First-principles data

(Be, Ti) co-doped layered hexagonal AlN with 16.7% Be and 16.7% Ti on the cation sites, layers held flat, fully relaxed, single Al32Be8Ti8N48 SQS by r2SCAN+rVV10 (remark: not checked against measurements) => lattice constant a 3.260 Å, lattice constant c 4.206 Å
(Li, Hf) co-doped layered hexagonal AlN with 4.17% Li and 8.33% Hf on the cation sites, layers held flat, fully relaxed, single Al42Hf4Li2N48 SQS by r2SCAN meta-GGA (remark: not checked against measurements) => lattice constant a 3.342 Å, lattice constant c 4.194 Å
GdScO3 perovskite, film orientation: (110), biaxial strain: 0%, SG: P-1, axes: pseudocubic, a ≤ b by r2SCAN+rVV10 (remark: not checked against measurements) => lattice constant a 3.949 Å, lattice constant b 3.950 Å, lattice constant c 3.949 Å, volume per formula unit 61.56 Å³, mean bond angle at the anions that join octahedra 141.4 degrees, largest deviation of a cell angle from 90° 1.4 degrees
polar orthorhombic (Pca21) Hf0.75Zr0.25O2 with Ca on 3.12% of the cation sites and compensating vacancies on 1.56% of the O sites, fully relaxed, single Hf23Zr8CaO63 SQS by DFT (PBEsol) (remark: not checked against measurements) => lattice constant a 5.239 Å, lattice constant b 5.029 Å, lattice constant c 5.069 Å